Relaxed structures from a DFT study of a Si vacancy near the interface of SiO2 on 4H-SiC(11-20)

They can include metastable forms and reference structures, such as a clean host or a free molecule. Learned potentials proposed many of the starting structures, and made any amorphous part.

A periodic cell (C160H8O114Si211), relaxed in HSE06:
493
Lattice="10.6618 10.0772 0 -10.6618 10.0772 0 0.455 0.5969 26.1351" pbc="T T T"
C -2.558 12.192 0.549
C 8.103 12.191 0.544
C -4.248 9.52 0.625
C 6.415 9.519 0.621
Si -7.862 10.227 0.635
Si 2.799 10.229 0.635
C -7.835 12.152 0.597
C 2.825 12.152 0.598
Si 4.572 5.188 0.74
C -6.113 7.075 0.67
C 4.55 7.076 0.667
Si -4.321 7.62 0.677
Si 6.343 7.62 0.677
Si -2.546 10.287 0.735
Si 8.117 10.286 0.731
Si 4.569 15.264 0.742
Si 1.024 2.633 0.779
C 0.934 4.53 0.794
C -4.328 4.594 0.84
Si -0.74 5.352 0.805
C -0.613 7.221 0.751
C -9.583 9.511 0.762
C 1.077 9.514 0.762
Si 1.023 12.712 0.785
Si -4.331 12.803 0.79
Si 6.33 12.802 0.785
C 0.935 14.606 0.807
C -4.326 14.673 0.844
Si -0.739 15.428 0.816
C -0.611 17.296 0.756
Si 1.173 7.67 0.903
Si 1.175 17.744 0.907
Si 0.127 0.168 2.235
Si -1.642 2.727 2.15
C -3.391 7.106 2.233
C 7.272 7.106 2.234
Si -1.616 7.77 2.245
C -6.988 9.614 2.206
C 3.673 9.614 2.204
C -1.648 9.657 2.244
C 9.015 9.656 2.242
Si -5.214 10.223 2.173
Si 0.125 10.247 2.236
Si 5.448 10.223 2.169
Si -6.964 12.742 2.196
Si 3.696 12.742 2.197
Si -1.641 12.805 2.158
Si -1.614 17.846 2.247
C 0.119 2.052 2.27
C 3.684 4.549 2.255
C -1.635 4.618 2.284
Si -3.413 5.223 2.326
Si 1.912 5.159 2.301
Si -6.943 7.71 2.261
Si 3.719 7.711 2.258
C -5.201 12.111 2.273
C 0.119 12.131 2.276
C 5.46 12.111 2.269
C 3.683 14.625 2.259
C -1.633 14.695 2.296
Si 1.911 15.235 2.316
Si -3.41 15.3 2.33
C 1.984 7.03 2.383
C 1.984 17.106 2.389
C -4.305 9.614 3.734
C 6.356 9.614 3.73
C -7.869 12.133 3.747
C 2.792 12.134 3.749
C -2.528 12.164 3.736
C 8.132 12.162 3.728
Si 1.012 2.676 3.801
C -4.315 4.569 3.825
C 1.016 4.558 3.827
Si -0.751 5.211 3.817
Si 4.58 5.197 3.792
C -6.049 7.096 3.784
C -0.746 7.113 3.791
C 4.613 7.097 3.78
Si -4.282 7.73 3.774
Si 1.036 7.718 3.832
Si 6.38 7.73 3.773
C -9.634 9.605 3.772
C 1.027 9.608 3.773
Si -7.861 10.241 3.756
Si 2.799 10.242 3.755
Si -2.535 10.271 3.771
Si 8.126 10.27 3.767
Si -4.31 12.757 3.795
Si 1.012 12.755 3.81
Si 6.35 12.756 3.791
C -4.311 14.647 3.829
C 1.017 14.636 3.848
Si -0.749 15.288 3.833
Si 4.576 15.274 3.797
C -0.744 17.189 3.794
Si 1.037 17.793 3.837
Si 0.133 0.163 5.314
C 0.127 2.054 5.329
Si -1.646 2.69 5.296
C -1.645 4.578 5.337
C 3.689 4.57 5.324
Si -3.42 5.206 5.344
Si 1.915 5.2 5.344
C -3.407 7.102 5.315
C 7.256 7.101 5.314
Si -6.961 7.72 5.316
Si -1.638 7.733 5.322
Si 3.7 7.721 5.311
C -6.972 9.609 5.297
C -1.649 9.625 5.308
C 3.688 9.61 5.295
C 9.014 9.621 5.304
Si -5.198 10.242 5.291
Si 0.132 10.245 5.316
Si 5.462 10.242 5.287
C -5.198 12.134 5.324
C 0.129 12.135 5.34
C 5.461 12.134 5.32
Si -6.977 12.756 5.297
Si -1.644 12.769 5.308
Si 3.683 12.758 5.3
C 3.686 14.647 5.331
Si -3.416 15.283 5.35
Si -1.636 17.807 5.323
C 1.923 7.096 5.352
C -1.639 14.656 5.361
Si 1.914 15.277 5.372
C 1.925 17.172 5.36
C -6.074 7.097 6.847
C 4.587 7.096 6.841
Si -4.301 7.725 6.847
Si 6.359 7.724 6.843
C -4.309 9.614 6.834
C 6.351 9.613 6.829
Si -7.864 10.239 6.839
Si 2.797 10.243 6.837
Si 8.126 10.247 6.839
Si -2.534 10.252 6.848
C -7.868 12.133 6.834
C 2.795 12.136 6.838
C 8.124 12.14 6.837
Si 1.017 2.681 6.863
C -4.311 4.573 6.871
C 1.022 4.57 6.871
Si -0.751 5.207 6.863
Si 4.582 5.202 6.858
C -0.747 7.105 6.855
Si 1.028 7.725 6.87
C -9.64 9.609 6.853
C 1.02 9.615 6.853
C -2.533 12.146 6.851
Si -4.311 12.762 6.862
Si 1.019 12.763 6.878
Si 6.348 12.761 6.856
C -4.304 14.65 6.876
C 1.026 14.651 6.919
Si -0.747 15.285 6.898
Si 4.576 15.28 6.865
C -0.745 17.179 6.856
Si 1.032 17.797 6.879
C 0.125 2.058 8.401
Si -1.648 2.684 8.381
C -1.639 4.573 8.389
C 3.686 4.567 8.386
Si -3.412 5.206 8.395
Si 1.915 5.2 8.4
C -3.408 7.102 8.379
C 1.919 7.096 8.395
C 7.251 7.101 8.376
Si -6.964 7.718 8.381
Si -1.636 7.731 8.388
Si 3.691 7.72 8.37
C -6.976 9.607 8.377
C -1.648 9.624 8.386
C 3.683 9.609 8.372
C 9.014 9.614 8.373
Si -5.202 10.242 8.377
Si 5.458 10.244 8.37
Si 0.13 10.252 8.393
C -5.204 12.136 8.394
C 0.13 12.147 8.418
C 5.458 12.137 8.391
Si -6.982 12.755 8.373
Si -1.644 12.774 8.399
Si 3.681 12.759 8.378
C 3.689 14.646 8.403
C -1.631 14.659 8.446
Si -3.412 15.284 8.407
C 1.923 17.174 8.409
Si -1.636 17.803 8.38
Si 0.128 20.319 8.388
Si 1.917 15.281 8.473
Si 1.011 2.679 9.945
C -4.293 4.57 9.93
C 1.028 4.568 9.935
Si -0.741 5.203 9.914
Si 4.574 5.197 9.919
C -6.065 7.091 9.9
C -0.736 7.099 9.915
C 4.583 7.09 9.889
Si -4.292 7.726 9.912
Si 1.033 7.723 9.925
Si 6.352 7.726 9.898
C -9.65 9.614 9.927
C -4.314 9.619 9.915
C 1.015 9.614 9.925
C 6.342 9.613 9.905
Si -7.874 10.233 9.914
Si 2.79 10.238 9.911
Si 8.121 10.236 9.907
Si -2.537 10.259 9.923
C -7.878 12.125 9.897
C 2.788 12.13 9.903
C 8.123 12.132 9.917
C -2.54 12.168 9.938
Si -4.325 12.764 9.937
Si 6.35 12.759 9.93
C -4.315 14.649 9.926
Si 4.59 15.274 9.928
C -0.736 17.186 9.904
Si 1.036 17.798 9.934
Si 1.015 12.772 9.967
Si -0.731 15.303 9.995
C 1.039 14.655 10.062
C -1.615 4.571 11.444
C -3.374 7.099 11.433
C 7.252 7.106 11.419
Si -6.958 7.702 11.426
Si 3.701 7.704 11.417
C -1.657 9.614 11.448
C 3.681 9.592 11.441
C 9.003 9.598 11.441
Si -5.225 10.247 11.448
Si 5.444 10.245 11.44
Si -7.005 12.744 11.429
Si 3.688 12.749 11.422
Si -1.635 17.783 11.423
C 0.11 2.064 11.504
Si -1.655 2.682 11.453
C 3.683 4.551 11.45
Si -3.385 5.201 11.451
Si 1.924 5.2 11.468
C 1.929 7.094 11.451
Si -1.608 7.73 11.45
C -6.988 9.592 11.451
Si 0.114 10.244 11.459
C -5.228 12.137 11.473
C 0.094 12.139 11.495
C 5.458 12.133 11.469
Si -1.658 12.811 11.478
C 3.736 14.621 11.464
Si -3.442 15.296 11.454
C 1.932 17.171 11.456
Si 0.112 20.316 11.463
C -1.629 14.749 11.577
Si 1.976 15.271 11.686
C -5.998 7.03 12.889
C 4.643 7.029 12.887
Si -4.268 7.738 12.941
Si 6.373 7.741 12.935
C -7.941 12.088 12.905
C 2.757 12.092 12.892
C -1.187 15.443 12.882
C -0.799 16.967 12.928
C -4.24 4.562 13.003
C 1.082 4.611 13.042
Si -0.705 5.225 12.959
Si 4.576 5.151 12.99
C -0.703 7.109 12.992
Si 1.077 7.736 12.999
C -4.356 9.629 12.976
C 1.004 9.612 12.988
C 6.302 9.626 12.973
Si -7.916 10.201 12.981
Si -2.579 10.23 12.973
Si 2.774 10.214 12.975
Si 8.083 10.214 12.964
C -2.589 12.123 12.967
C 8.092 12.11 12.982
Si -4.343 12.764 13.022
Si 1.033 12.754 13.003
Si 6.343 12.755 13.023
C -4.318 14.644 12.99
Si 4.656 15.225 12.977
Si 1.044 17.743 12.991
C 0.964 19.643 12.994
Si 1.011 2.711 13.055
C -1.615 14.78 14.197
Si -1.659 12.884 14.332
Si 2.159 15.473 14.322
Si -1.682 2.721 14.429
Si -6.785 7.702 14.379
Si 3.861 7.676 14.387
C 8.998 9.517 14.418
Si -7.099 12.658 14.423
Si 3.585 12.674 14.409
Si -3.406 15.389 14.437
Si -1.647 17.741 14.442
C -1.612 4.603 14.466
Si -3.356 5.3 14.483
C -3.391 7.161 14.489
C 2.078 7.204 14.521
C 7.248 7.163 14.484
Si -1.633 7.703 14.514
C -6.944 9.537 14.481
C 3.719 9.517 14.476
C -1.672 9.564 14.452
Si 0.037 10.221 14.476
Si 10.693 10.198 14.494
C 0.065 12.131 14.549
C 5.368 12.112 14.549
C 3.796 14.566 14.537
C 2.096 17.321 14.517
C 0.057 2.022 14.582
C 3.72 4.488 14.577
Si 1.994 5.321 14.588
Si -5.214 10.227 14.562
Si 5.447 10.219 14.561
C -5.306 12.119 14.552
H 8.492 9.837 15.337
O 0.953 14.971 15.267
H -2.159 9.943 15.358
H -7.786 12.15 15.626
H 2.888 12.193 15.615
Si -0.569 15.408 15.609
O -5.895 7.276 15.716
O 4.762 7.263 15.723
O -0.855 17.008 15.718
O -4.21 5.005 15.844
O 0.968 5.057 15.819
O -0.955 6.92 15.834
O -7.593 9.483 15.793
O -4.455 9.472 15.813
O 0.567 9.476 15.829
O 3.062 9.477 15.782
O 6.203 9.467 15.815
O 5.494 12.76 15.844
O -4.215 15.067 15.819
Si -0.638 5.312 15.899
Si 1.784 8.414 15.941
O 0.357 12.457 15.937
O -2.189 12.604 15.872
O -5.192 12.76 15.852
O 0.569 19.548 15.851
O 0.333 2.425 15.967
Si -4.361 7.828 15.955
Si 6.295 7.824 15.958
O 8.457 12.412 15.95
Si -5.664 14.35 15.968
Si 5.015 14.347 15.968
Si 1.792 18.492 15.952
Si -0.928 12.979 16.846
Si -0.975 2.806 16.924
O -0.894 14.606 16.983
O -1.054 4.424 17.199
O 1.661 7.628 17.335
O 1.662 17.684 17.336
O 4.382 4.603 17.41
O -3.727 7.5 17.414
O 6.945 7.498 17.413
O 4.374 14.667 17.402
O -0.979 2.081 18.33
O -0.997 12.328 18.282
Si 1.713 7.812 18.935
Si -3.51 8.123 18.905
Si 7.158 8.121 18.907
Si 1.715 17.875 18.938
O -2.073 8.879 18.965
O 8.592 8.881 18.979
Si -6.115 14.373 18.977
Si 4.55 14.365 18.971
O -4.82 9.044 19.146
O 5.844 9.038 19.141
O -7.38 8.071 19.222
O 3.281 8.073 19.225
O 0.606 8.927 19.323
O -6.666 12.912 19.296
O 3.957 12.924 19.297
O 0.605 18.986 19.335
O -4.559 14.429 19.378
O 6.11 14.386 19.359
O -6.927 10.459 19.625
O 3.749 10.465 19.615
O 1.383 6.495 19.824
O 3.756 15.44 19.85
O 1.399 16.553 19.826
Si -1.34 2.128 19.899
O 3.722 5.348 19.852
Si -6.266 9.037 19.86
Si 4.4 9.038 19.857
Si -1.337 12.271 19.855
Si -0.842 9.249 19.969
Si -0.839 19.295 19.998
O -3.466 7.075 20.124
O 7.198 7.08 20.133
O 7.774 12.547 20.147
O -2.886 12.582 20.129
O 1.721 2.002 20.265
O -0.969 10.8 20.339
Si -7.35 11.84 20.256
Si 3.304 11.834 20.258
O 1.71 12.048 20.278
O 9.689 10.752 20.445
Si 6.875 13.779 20.648
O -0.484 3.215 20.723
O -0.472 13.32 20.719
Si -3.79 13.798 20.654
Si 2.456 5.726 20.773
Si 2.482 15.793 20.771
Si 0.996 2.998 21.309
O -2.93 4.878 21.327
Si 1.002 13.07 21.309
O -2.93 14.964 21.343
O 1.748 4.421 21.387
O -0.935 8.509 21.393
O -6.08 8.664 21.419
O 4.581 8.669 21.417
O 1.789 14.475 21.375
O -0.934 18.511 21.398
Si -3.478 6.368 21.576
Si -3.49 16.451 21.586
O -6.93 11.877 21.811
O 3.733 11.869 21.811
O -4.837 13.319 21.76
O 5.82 13.322 21.758
O 3.017 6.626 22.001
O 3.033 16.689 22.005
O -4.988 6.395 22.167
O 5.654 6.389 22.157
Si -6.252 7.381 22.387
Si 4.399 7.386 22.383
O -2.522 7.029 22.695
Si -5.652 12.298 22.683
Si 5.009 12.296 22.682
O -2.556 17.108 22.726
O 1.016 2.334 22.793
Si -1.667 8.389 22.817
O 1.009 12.414 22.797
Si -1.67 18.45 22.826
O -4.757 11.018 23.02
O 5.91 11.019 23.017
O -2.679 9.591 23.162
O 7.999 9.597 23.151
O -6.272 7.89 23.916
O 4.386 7.893 23.912
Si 7.201 10.75 23.95
O -0.528 8.299 23.971
Si -3.469 10.752 23.956
O -2.578 12.107 23.969
O 8.089 12.107 23.964
O -6.123 12.998 24.047
O 4.533 12.995 24.045
O -0.531 18.363 23.98
O -0.617 3.777 24.079
O -0.621 13.855 24.082
Si 0.863 3.144 24.18
Si 0.859 13.224 24.185
O 2.228 4.028 24.367
O 2.224 14.107 24.37
O -3.065 4.56 24.466
O -3.065 14.637 24.471
Si -2.01 3.307 24.78
Si -2.013 13.384 24.784
Si 3.642 3.668 25.142
Si 3.64 13.745 25.142
Si -6.706 8.344 25.392
Si 3.957 8.346 25.39
Si -0.36 8.98 25.42
O -4.181 10.477 25.412
O 6.486 10.472 25.405
Si -0.359 19.052 25.424
Si -2.893 5.788 25.537
O -3.216 7.406 25.486
O 7.451 7.406 25.49
O -6.793 9.98 25.5
O 3.87 9.982 25.5
O 9.149 10.107 25.549
Si -2.89 15.865 25.541
O 0.77 2.451 25.645
O 4.321 5.091 25.558
O 0.964 9.954 25.556
O -1.515 10.11 25.551
O 4.319 15.167 25.559
O 0.966 20.026 25.556
O -1.286 5.643 25.709
O 2.47 7.742 25.721
O 0.767 12.532 25.65
O -1.284 15.716 25.72
O 2.471 17.815 25.724
H -4.647 12.968 25.757
H 6.014 12.965 25.753
H 1.913 5.526 26.059
H 1.918 15.606 26.075

A periodic cell (C160H8O114Si211, charge -1, net moment 1 μB), relaxed in HSE06:
493
Lattice="10.6618 10.0772 0 -10.6618 10.0772 0 0.455 0.5969 26.1351" pbc="T T T"
C -2.56 12.191 0.548
C 8.103 12.191 0.544
C -4.249 9.518 0.628
C 6.415 9.519 0.624
Si -7.862 10.225 0.636
Si 2.799 10.228 0.636
C -7.834 12.151 0.593
C 2.824 12.151 0.598
Si 4.571 5.188 0.742
C -6.113 7.073 0.673
C 4.548 7.076 0.666
Si -4.321 7.618 0.68
Si 6.342 7.619 0.679
Si -2.547 10.287 0.737
Si 8.117 10.285 0.734
Si 4.569 15.263 0.745
Si 1.024 2.632 0.778
C 0.933 4.528 0.793
C -4.328 4.594 0.841
Si -0.741 5.351 0.807
C -0.614 7.221 0.751
C -9.584 9.509 0.762
C 1.077 9.513 0.763
Si 1.022 12.71 0.783
Si -4.333 12.802 0.791
Si 6.329 12.801 0.788
C 0.934 14.605 0.804
C -4.328 14.672 0.843
Si -0.74 15.426 0.816
C -0.612 17.295 0.755
Si 1.173 7.669 0.904
Si 1.175 17.743 0.908
Si 0.127 0.166 2.236
Si -1.642 2.725 2.152
C -3.392 7.105 2.234
C 7.271 7.105 2.233
Si -1.616 7.769 2.247
C -6.989 9.612 2.206
C 3.672 9.613 2.203
C -1.649 9.656 2.244
C 9.015 9.654 2.242
Si -5.215 10.221 2.176
Si 0.125 10.246 2.237
Si 5.447 10.222 2.172
Si -6.966 12.74 2.197
Si 3.695 12.741 2.2
Si -1.643 12.803 2.158
Si -1.614 17.845 2.249
C 0.119 2.05 2.268
C 3.683 4.547 2.254
C -1.636 4.617 2.284
Si -3.414 5.221 2.329
Si 1.91 5.157 2.302
Si -6.944 7.708 2.265
Si 3.718 7.71 2.258
C -5.202 12.109 2.272
C 0.118 12.13 2.272
C 5.459 12.109 2.269
C 3.682 14.624 2.26
C -1.635 14.694 2.295
Si 1.91 15.234 2.315
Si -3.412 15.299 2.331
C 1.983 7.028 2.382
C 1.984 17.104 2.388
C -4.307 9.612 3.734
C 6.356 9.612 3.729
C -7.87 12.131 3.745
C 2.791 12.132 3.748
C -2.53 12.162 3.733
C 8.131 12.161 3.727
Si 1.011 2.674 3.802
C -4.316 4.568 3.826
C 1.015 4.556 3.826
Si -0.753 5.21 3.819
Si 4.578 5.195 3.794
C -6.05 7.095 3.786
C -0.747 7.111 3.791
C 4.612 7.095 3.779
Si -4.284 7.728 3.778
Si 1.035 7.716 3.832
Si 6.38 7.728 3.774
C -9.635 9.603 3.772
C 1.026 9.606 3.77
Si -7.863 10.238 3.759
Si 2.798 10.241 3.756
Si -2.537 10.269 3.773
Si 8.126 10.268 3.769
Si -4.312 12.755 3.796
Si 1.01 12.754 3.808
Si 6.348 12.755 3.793
C -4.313 14.645 3.828
C 1.016 14.635 3.843
Si -0.75 15.286 3.833
Si 4.574 15.272 3.801
C -0.745 17.187 3.793
Si 1.037 17.79 3.84
Si 0.132 0.16 5.316
C 0.125 2.051 5.327
Si -1.647 2.688 5.298
C -1.647 4.576 5.337
C 3.686 4.567 5.322
Si -3.423 5.204 5.349
Si 1.912 5.198 5.345
C -3.409 7.1 5.317
C 7.255 7.099 5.312
Si -6.963 7.717 5.322
Si -1.64 7.731 5.325
Si 3.698 7.719 5.312
C -6.974 9.607 5.297
C -1.65 9.622 5.307
C 3.687 9.608 5.293
C 9.013 9.619 5.303
Si -5.2 10.239 5.294
Si 0.131 10.243 5.316
Si 5.461 10.24 5.288
C -5.2 12.132 5.322
C 0.127 12.133 5.333
C 5.46 12.132 5.318
Si -6.979 12.754 5.298
Si -1.645 12.767 5.307
Si 3.682 12.756 5.303
C 3.685 14.646 5.332
Si -1.636 17.804 5.325
C 1.922 7.093 5.35
C -1.641 14.654 5.357
Si -3.417 15.28 5.35
Si 1.911 15.275 5.373
C 1.923 17.17 5.359
C 4.585 7.094 6.838
Si 6.359 7.722 6.843
C -4.312 9.611 6.834
C 1.019 9.611 6.848
C 6.35 9.61 6.827
Si -7.865 10.235 6.843
Si -2.536 10.249 6.849
Si 2.795 10.242 6.838
Si 8.125 10.245 6.841
C -7.87 12.13 6.832
C -2.537 12.143 6.845
C 2.793 12.134 6.836
C 8.122 12.138 6.835
Si 1.015 2.678 6.864
C -4.314 4.571 6.873
C 1.019 4.567 6.87
Si -0.755 5.205 6.866
Si 4.58 5.199 6.858
C -6.077 7.095 6.85
C -0.75 7.103 6.855
Si -4.305 7.722 6.852
Si 1.026 7.723 6.871
C -9.642 9.607 6.852
Si -4.313 12.759 6.862
Si 1.016 12.763 6.876
Si 6.345 12.76 6.859
C -4.307 14.648 6.872
C 1.025 14.65 6.911
Si -0.748 15.281 6.899
Si 4.57 15.277 6.875
C -0.746 17.177 6.853
Si 1.031 17.792 6.885
C 0.124 2.057 8.399
Si -1.649 2.682 8.383
C -1.645 4.571 8.389
C 3.685 4.563 8.383
Si -3.422 5.203 8.403
Si 1.913 5.198 8.4
C -3.413 7.099 8.382
C 1.918 7.092 8.391
C 7.25 7.098 8.372
Si -6.971 7.711 8.389
Si -1.641 7.729 8.391
Si 3.69 7.719 8.369
C -6.979 9.603 8.379
C -1.65 9.62 8.383
C 3.683 9.606 8.368
C 9.013 9.612 8.371
Si -5.205 10.239 8.38
Si 5.457 10.243 8.371
Si 0.129 10.25 8.391
C -5.207 12.133 8.392
C 0.128 12.141 8.403
C 5.457 12.135 8.389
Si -6.984 12.752 8.374
Si -1.644 12.772 8.396
Si 3.677 12.758 8.384
C 3.683 14.644 8.406
C -1.637 14.657 8.438
Si -3.412 15.281 8.405
C 1.92 17.171 8.41
Si -1.636 17.799 8.383
Si 0.128 20.316 8.393
Si 1.905 15.274 8.486
Si 1.01 2.677 9.945
C -4.305 4.569 9.935
C 1.027 4.566 9.933
Si -0.744 5.202 9.915
Si 4.575 5.195 9.917
C -6.074 7.085 9.908
C -0.738 7.096 9.913
C 4.585 7.086 9.884
Si -4.303 7.721 9.918
Si 1.032 7.722 9.923
Si 6.354 7.724 9.897
C -9.652 9.611 9.927
C -4.317 9.616 9.915
C 1.016 9.606 9.915
C 6.344 9.61 9.901
Si -7.877 10.227 9.92
Si 2.789 10.238 9.911
Si 8.121 10.235 9.907
Si -2.539 10.257 9.924
C -7.879 12.123 9.896
C 2.787 12.127 9.902
C 8.123 12.132 9.915
C -2.543 12.166 9.93
Si -4.324 12.762 9.936
Si 6.347 12.758 9.933
C -4.316 14.647 9.923
C -0.739 17.184 9.9
Si 1.01 12.78 9.958
C 1.033 14.654 10.044
Si -0.719 15.297 9.988
Si 4.565 15.265 9.951
Si 1.037 17.785 9.95
C -1.619 4.571 11.443
C 3.684 4.55 11.447
C -3.379 7.097 11.435
C 1.93 7.092 11.445
C 7.254 7.106 11.415
Si -6.984 7.681 11.437
Si -1.613 7.729 11.45
Si 3.702 7.704 11.412
C -1.657 9.609 11.443
C 3.685 9.585 11.435
C 9.004 9.601 11.439
Si 0.116 10.247 11.45
Si 5.444 10.244 11.439
Si -7.003 12.743 11.427
Si 3.687 12.742 11.431
Si -1.631 17.785 11.421
C 0.109 2.067 11.502
Si -1.657 2.683 11.453
Si -3.395 5.2 11.458
Si 1.925 5.201 11.466
C -6.991 9.585 11.454
Si -5.229 10.243 11.45
C -5.227 12.136 11.472
C 0.092 12.119 11.465
C 5.463 12.128 11.464
Si -1.644 12.807 11.468
C 3.721 14.606 11.488
Si -3.433 15.296 11.45
C 1.914 17.145 11.463
Si 0.115 20.316 11.465
C -1.623 14.751 11.57
Si 1.927 15.188 11.831
C -6.006 7.034 12.903
C 4.646 7.028 12.882
Si -4.275 7.739 12.944
Si 6.376 7.742 12.932
C -7.939 12.093 12.904
C 2.77 12.068 12.889
Si 1.068 12.867 12.916
C -1.19 15.457 12.873
C -0.8 16.977 12.927
C -4.244 4.566 13.008
C 1.082 4.614 13.039
Si -0.707 5.228 12.957
Si 4.582 5.153 12.984
C -0.702 7.11 12.988
Si 1.078 7.74 12.992
C -4.352 9.632 12.976
C 1.009 9.608 12.974
C 6.305 9.625 12.97
Si -7.913 10.204 12.984
Si -2.572 10.234 12.968
Si 2.777 10.216 12.971
Si 8.084 10.217 12.963
C -2.582 12.127 12.957
C 8.091 12.114 12.982
Si -4.333 12.768 13.017
Si 6.338 12.758 13.023
C -4.312 14.648 12.986
Si 4.635 15.222 12.992
Si 1.058 17.742 13.001
C 0.966 19.651 12.998
Si 1.012 2.714 13.051
C -1.604 14.789 14.188
Si -1.63 12.891 14.309
Si 2.186 15.533 14.284
Si -1.682 2.728 14.426
Si -6.786 7.723 14.394
Si 3.863 7.674 14.383
C 9.001 9.524 14.418
C -1.656 9.576 14.444
Si -7.092 12.663 14.419
Si 3.576 12.68 14.403
Si -3.393 15.392 14.432
Si -1.644 17.748 14.439
C -1.611 4.609 14.466
Si -3.359 5.305 14.485
C -3.386 7.17 14.489
C 2.078 7.206 14.516
C 7.251 7.167 14.481
Si -1.627 7.715 14.508
C 3.724 9.509 14.471
C -6.932 9.562 14.491
Si 10.694 10.209 14.494
Si 0.055 10.253 14.451
C -5.297 12.13 14.549
C 0.096 12.158 14.49
C 0.057 2.032 14.577
C 3.723 4.494 14.571
Si 1.995 5.326 14.582
Si -5.202 10.239 14.561
Si 5.446 10.221 14.556
C 5.367 12.112 14.551
C 3.809 14.566 14.56
C 2.099 17.378 14.554
O 0.977 15.013 15.24
H 8.493 9.845 15.336
H -2.141 9.959 15.349
H -7.779 12.162 15.623
H 2.9 12.188 15.619
Si -0.54 15.423 15.589
O -5.888 7.303 15.732
O 4.765 7.256 15.72
O -0.856 17.02 15.717
O 0.972 5.063 15.816
O -0.949 6.928 15.83
O -7.578 9.542 15.805
O -4.436 9.489 15.812
O 0.579 9.5 15.811
O 3.075 9.47 15.784
O 6.202 9.467 15.813
O -5.185 12.771 15.85
O 5.527 12.753 15.845
O -4.208 15.076 15.815
O -4.2 5.011 15.854
Si -0.634 5.32 15.893
Si 1.783 8.426 15.928
O 0.391 12.489 15.894
O -2.157 12.61 15.854
O 0.574 19.593 15.867
O 0.339 2.436 15.963
Si -4.351 7.843 15.953
Si 6.296 7.825 15.951
O 8.463 12.418 15.951
Si 5.028 14.335 15.967
Si -5.657 14.36 15.957
Si 1.808 18.547 15.964
Si -0.886 12.993 16.811
Si -0.968 2.816 16.918
O -0.864 14.618 16.966
O -1.047 4.433 17.198
O 1.65 7.643 17.327
O 4.384 4.615 17.401
O -3.712 7.516 17.414
O 6.937 7.507 17.416
O 4.394 14.654 17.409
O 1.681 17.743 17.355
O -0.971 2.09 18.328
O -0.949 12.343 18.256
Si 1.718 7.816 18.924
Si -3.494 8.13 18.903
Si 7.153 8.134 18.903
O -2.06 8.892 18.969
O 8.593 8.886 18.982
Si -6.115 14.381 18.965
Si 4.564 14.363 18.973
Si 1.723 17.901 18.952
O 5.843 9.061 19.142
O 3.291 8.06 19.212
O -4.805 9.047 19.16
O -7.372 8.078 19.262
O 0.623 8.936 19.332
O -6.669 12.922 19.283
O 4.022 12.902 19.31
O -4.561 14.438 19.371
O 6.119 14.423 19.381
O 0.611 19.009 19.36
O 3.711 10.45 19.629
O -6.906 10.47 19.634
O 3.723 5.35 19.85
O 1.384 6.499 19.816
Si -1.313 12.291 19.819
O 3.739 15.418 19.848
O 1.399 16.573 19.831
Si -1.34 2.137 19.892
Si -6.249 9.047 19.875
Si 4.396 9.036 19.852
Si -0.827 9.268 19.966
Si -0.842 19.305 20.003
O -3.441 7.078 20.12
O 7.183 7.097 20.135
O -2.864 12.602 20.084
O 7.775 12.56 20.141
O 1.725 2.002 20.265
O -0.949 10.823 20.319
Si 3.315 11.839 20.261
Si -7.344 11.852 20.252
O 1.729 12.098 20.266
O 9.677 10.762 20.449
Si -3.775 13.803 20.632
O -0.482 3.22 20.721
O -0.466 13.341 20.703
Si 6.882 13.791 20.657
Si 2.455 5.729 20.765
Si 2.48 15.808 20.771
Si 0.998 3.001 21.305
O -2.916 4.881 21.343
Si 1.004 13.097 21.305
O -2.925 14.974 21.328
O 1.748 4.425 21.381
O -0.926 8.543 21.398
O -6.057 8.685 21.437
O 4.582 8.662 21.412
O 1.774 14.508 21.4
O -0.94 18.518 21.402
Si -3.462 6.375 21.573
Si -3.495 16.455 21.58
O -4.803 13.304 21.748
O -6.925 11.905 21.808
O 3.738 11.869 21.816
O 5.831 13.324 21.768
O 3.013 6.626 21.998
O 3.049 16.705 21.998
O -4.973 6.406 22.163
O 5.65 6.382 22.158
Si -6.236 7.392 22.389
Si 4.397 7.383 22.38
O -2.504 7.037 22.69
Si -5.641 12.31 22.678
Si 5.014 12.299 22.685
O -2.563 17.11 22.724
O 1.016 2.337 22.79
Si -1.661 8.403 22.817
O 1.007 12.424 22.787
Si -1.675 18.45 22.829
O -4.765 11.02 23.028
O 5.911 11.019 23.02
O -2.685 9.592 23.166
O 7.996 9.597 23.156
O -6.262 7.885 23.923
O 4.383 7.892 23.91
O -0.525 8.307 23.972
Si -3.473 10.754 23.96
Si 7.201 10.752 23.954
O -2.581 12.108 23.969
O 8.089 12.109 23.966
O -6.111 13.022 24.036
O 4.535 12.996 24.048
O -0.536 18.361 23.982
O -0.617 3.777 24.079
O -0.623 13.855 24.082
Si 0.864 3.145 24.178
Si 0.859 13.226 24.18
O 2.229 4.027 24.363
O 2.226 14.107 24.368
O -3.064 4.561 24.467
O -3.065 14.638 24.471
Si -2.01 3.308 24.782
Si -2.014 13.384 24.786
Si 3.645 3.671 25.139
Si 3.64 13.745 25.144
Si -6.703 8.342 25.396
Si 3.955 8.345 25.389
Si -0.361 8.982 25.424
O -4.182 10.478 25.416
O 6.485 10.474 25.408
Si -0.361 19.051 25.426
Si -2.894 5.787 25.54
O -3.217 7.405 25.487
O 7.449 7.406 25.489
O -6.792 9.978 25.5
O 3.868 9.981 25.498
Si -2.892 15.865 25.542
O 0.772 2.45 25.641
O 4.318 5.096 25.558
O 0.964 9.955 25.556
O -1.516 10.111 25.552
O 9.148 10.106 25.55
O 0.768 12.531 25.644
O 4.319 15.168 25.561
O 0.964 20.025 25.555
O -1.286 5.643 25.71
O 2.468 7.743 25.719
O -1.285 15.716 25.719
O 2.471 17.816 25.723
H -4.648 12.969 25.757
H 6.015 12.967 25.753
H 1.912 5.526 26.058
H 1.915 15.605 26.071
